formula	symmetry	system	theory	result	expt.
BiSBr (bismuth thiobromide)	P3m1	-	rev-vdW-DF2	lowest zone-center optical phonon frequency (negative if imaginary) 74.53 cm⁻¹; average κL at 300 K 3.103 W/m·K; lattice thermal conductivity perpendicular to the c axis at 300 K 4.143 W/m·K; lattice thermal conductivity in the c direction at 300 K 1.024 W/m·K; average κL at 300 K (isotopically pure) 3.114 W/m·K	-
CuPdYLa	Amm2	-	GGA-PBEsol	lowest zone-center optical phonon frequency (negative if imaginary) 79.89 cm⁻¹; electron-phonon coupling constant λ 0.488; electronic MFP λe (T = 300 K) 3.908 nm	-
CaPS2Br	C2/m	-	rev-vdW-DF2	lowest zone-center optical phonon frequency (negative if imaginary) -105.5 cm⁻¹	-
Be2KBO3F2	R32	-	r²SCAN	lowest zone-center optical phonon frequency (negative if imaginary) 81.53 cm⁻¹; average ε∞ 2.147; n∞ (orientational average) 1.465; optical anisotropy Δn (ne − no) -0.080	refractive index 1.478 (single crystal, at 632.8 nm, in the basal plane), size of the birefringence 0.0848 (single crystal, at 546 nm)
La2Ir2Ni	Immm	+1.5% biaxial strain in the (001) plane	HSE	lowest zone-center optical phonon frequency (negative if imaginary) 64.20 cm⁻¹	-
CsRb3Br8	Cm	-	GGA-PBEsol	lowest zone-center optical phonon frequency (negative if imaginary) 17.54 cm⁻¹; average ε∞ 3.971; n∞ (orientational average) 1.993	-
AgPd2W	P4/mmm	+1.5% (001) biaxial strain, out-of-plane dimension fixed	GGA-PBEsol	lowest zone-center optical phonon frequency (negative if imaginary) 88.58 cm⁻¹	-
BeCdGe2Bi4	I-4	-	GGA-PBEsol	lowest zone-center optical phonon frequency (negative if imaginary) 27.90 cm⁻¹	-
V2Se	P4/nmm	on the lattice of Ta2Se	rVV10	lowest zone-center optical phonon frequency (negative if imaginary) -47.57 cm⁻¹	-
InN (indium mononitride)	-	strained +1.5% in shear between [1-100] and [0001]	r²SCAN	lowest zone-center optical phonon frequency (negative if imaginary) 87.00 cm⁻¹	-
Sc2FeCuCo4C2	I4/mmm	-	HSE	lowest zone-center optical phonon frequency (negative if imaginary) 84.05 cm⁻¹	-
In3AlAs4	P3m1	+1.5% biaxial strain in the (0001) plane, other dimensions held	GGA-PBEsol	lowest zone-center optical phonon frequency (negative if imaginary) 36.35 cm⁻¹	-